Computed values

* CrS<sub>8</sub>TiZr<sub>2</sub> (P-3m1): r2SCAN+rVV10 formation energy -1.49 eV/atom
* Pb<sub>4</sub>SSe<sub>2</sub>Te (F222): mTASK onset of strong absorption (10 per μm) 2.253 eV, reflectance at 589 nm 40.32 %, refractive index at 589 nm 4.463, refractive index at 193 nm 0.739, extinction coefficient at 193 nm 1.845
* NiO<sub>3</sub>Se (Pnma), -3% biaxial strain in the (001) plane: GGA-PBEsol (remark: not the ground state; doubtful) hole mass (harmonic mean over directions) 1.709 m_e
* AlF<sub>6</sub>NiTl (P312): TPSS (remark: doubtful: it includes the strain energy of another functional's geometry) formation energy -2.58 eV/atom